{"compound": "α-BeO", "system": "defect pair of an interstitial H atom and an O vacancy, charge state -1", "method": "r²SCAN", "Be Bader charge (mean of 2 atoms, 1.2 Å from defect centre) [e]": 1.67, "QTAIM charge on one Be atom 2.2 Å away from the defect center (3rd highest of the 3 different values there) [e]": 0.96, "QTAIM charge on one Be atom 2.2 Å away from the defect center (2nd highest of the 3 different values there) [e]": 1.22, "Be Bader charge Q_B (single atom, 2.2 Å from defect centre, max. value among 3 types there) [e]": 1.73, "O Bader charge (mean of 4 atoms, 2.3 Å from defect centre) [e]": -1.72, "QTAIM charge of a single Be atom 2.4 Å away from the defect centre [e]": 1.72}
{"compound": "Rh", "space_group": "Fm-3m, #225", "system": "Be_Rh at the (111) intrinsic stacking fault", "method": "r²SCAN", "Q_Bader(Be), site nearest the fault plane [e]": 1.50, "nearest-neighbour distance of Be at the site closest to the fault plane [Å]": 2.639, "Bader charge of Be far from the fault [e]": 1.50, "d_NN(Be) far from the fault [Å]": 2.647, "relaxation volume far from the fault [Å³]": -3.7}
{"compound": "CdTe", "space_group": "F-43m, #216", "system": "Be_Cd at the (111) intrinsic stacking fault, charge state 0", "method": "r²SCAN", "Q_Bader(Be), site nearest the fault plane [e]": 1.56, "nearest-neighbour distance of Be at the site closest to the fault plane [Å]": 2.522, "Bader charge of Be far from the fault [e]": 1.56, "d_NN(Be) far from the fault [Å]": 2.52, "relaxation volume far from the fault [Å³]": -30.4}
{"compound": "ZnTe", "space_group": "F-43m", "system": "Be on Zn's site at the coherent twin boundary on (111), a rotation twin, charge 0", "method": "r²SCAN", "Q_Bader(Be), site nearest the fault plane [e]": 1.56, "nearest-neighbour distance of Be at the site closest to the fault plane [Å]": 2.498, "Bader charge of Be far from the fault [e]": 1.56, "d_NN(Be) far from the fault [Å]": 2.497, "relaxation volume far from the fault [Å³]": -12.8}
{"compound": "GaN", "space_group": "F-43m", "system": "Be on Ga's site at the intrinsic stacking fault on (111), charge -1", "method": "r²SCAN", "Q_Bader(Be), site nearest the fault plane [e]": 1.73, "nearest-neighbour distance of Be at the site closest to the fault plane [Å]": 1.828, "Bader charge of Be far from the fault [e]": 1.73, "d_NN(Be) far from the fault [Å]": 1.827}
{"compound": "CdS", "space_group": "P6_3mc, #186", "system": "Be substituting for Cd at the I2 intrinsic stacking fault on (0001), charge state 0", "method": "r²SCAN", "Q_Bader(Be), site nearest the fault plane [e]": 1.69, "nearest-neighbour distance of Be at the site closest to the fault plane [Å]": 2.179, "Bader charge of Be far from the fault [e]": 1.69, "d_NN(Be) far from the fault [Å]": 2.187, "relaxation volume far from the fault [Å³]": -27.9}
{"compound": "Ag", "space_group": "Fm-3m", "system": "Be on Ag's site at the top of the slip by 1/6[11-2] on (111)", "method": "r²SCAN", "Q_Bader(Be), site nearest the fault plane [e]": 0.78, "nearest-neighbour distance of Be at the site closest to the fault plane [Å]": 2.747, "Bader charge of Be far from the fault [e]": 0.74, "d_NN(Be) far from the fault [Å]": 2.834, "relaxation volume far from the fault [Å³]": -7.0}
{"compound": "InN", "space_group": "P6_3mc, #186", "system": "Be substituting for In at the I2 intrinsic stacking fault on (0001), charge state -1", "method": "r²SCAN", "Q_Bader(Be), site nearest the fault plane [e]": 1.74, "nearest-neighbour distance of Be at the site closest to the fault plane [Å]": 1.869, "Bader charge of Be far from the fault [e]": 1.74, "d_NN(Be) far from the fault [Å]": 1.856}